{"formula": "tetragonal Ba4Bi2O", "sg": "I4mm", "case": "Ba vacancy defect (Vac_Ba), site 4b at 0 0.5 0.16, in the growth that favours it most", "xc": "r2SCAN+rVV10 with HSE06 band edges", "remark": "further charges may be stable", "energy of defect formation with the Fermi level at the gap centre [eV]": 0.63}
{"formula": "CdZn7Se8", "sg": "F-43m", "case": "Al on Zn's site, site 24g at 0.0 0.25 0.25", "xc": "DD-RSH-CAM", "remark": "further charges may be stable", "donor level (0/1+) above Ev [eV]": 2.81, "donor level (0/1+) below Ec [eV]": 0.02}
{"formula": "zinc-blende indium phosphide", "case": "Cr-for-In substitution (Cr_In), in the growth that favours it most", "xc": "r2SCAN+rVV10 with HSE06 band edges", "ΔEf(q = +1) with the Fermi energy at the VBM [eV]": 1.18, "ΔEf(q = 0) with the Fermi energy at the VBM [eV]": 1.60, "ΔEf(q = -1) with the Fermi energy at the VBM [eV]": 2.66, "ΔEf(q = -2) with the Fermi energy at the VBM [eV]": 4.43}
{"formula": "CuMgVO4", "sg": "Cmcm", "case": "(112) surface, ending in 2 O over O, from the bulk band edges", "xc": "r²SCAN", "electron affinity χ [eV]": 3.67}
{"formula": "monoclinic MgCdO2", "sg": "Cm", "case": "F-for-O substitution (F_O), site 2a at 0.31 0 0.46", "xc": "r2SCAN with HSE06 band edges", "donor level (0/1+) above Ev [eV]": 2.36, "donor level (0/1+) below Ec [eV]": 0.06}
{"formula": "chalcopyrite InAlAs2", "case": "Fe-for-In substitution (Fe_In)", "xc": "r2SCAN+rVV10 with HSE06 band edges", "number of unpaired electrons per defect of charge 0": 5, "number of unpaired electrons per defect of charge -1": 4}
{"formula": "cubic InAl3P4(100) slab", "sg": "P-43m", "case": "half a plane of InAl termination above 2 P", "xc": "r²SCAN", "E_surf [J m⁻²]": 1.30}
{"formula": "monoclinic Sr2YAg5S6", "sg": "C2/m", "case": "Sr vacancy defect (Vac_Sr)", "xc": "r2SCAN with HSE06 band edges", "remark": "further charges may be stable", "transition level (2-/0) above Ev [eV]": 0.32, "transition level (2-/0) below Ec [eV]": 1.97}
{"formula": "baddeleyite-type hafnium oxide", "case": "Lu-for-Hf substitution adjacent to a Sr-for-Hf substitution (Lu_Hf–Sr_Hf)", "xc": "r²SCAN", "Eb for Lu_Hf (q = -1) + Sr_Hf (q = -2) ⇌ (Lu_Hf-Sr_Hf) (q = -3) (positive if bound) [eV]": -0.36}
{"formula": "hexagonal LiBeSb(11-20) slab", "sg": "P63mc", "case": "LiBeSb termination above LiBeSb", "xc": "r²SCAN", "depth of empty surface states below the conduction band minimum [eV]": 0.54, "scalar surface stress ½ Tr f (positive if tensile) [N/m]": 0.4}
{"formula": "orthorhombic Cd2BeO3", "sg": "Cmc21", "xc": "r2SCAN with HSE06 band edges", "p-type Fermi-level pinning energy relative to the valence band maximum [eV]": 0.63, "n-type doping limit (E_CBM − EF) [eV]": -1.25}
{"formula": "AlAs", "sg": "F-43m", "case": "Zn migration by the vacancy mechanism, zinc-blende, on Al's site, paired with a vacancy of Al, charge -4", "xc": "r²SCAN", "remark": "The guest and the vacancy have formal charges of one sign, so they may repel, and be kept together only by the definition", "migration barrier in all three dimensions [eV]": 1.77, "highest transition-state energy among solute hops [eV]": 1.49}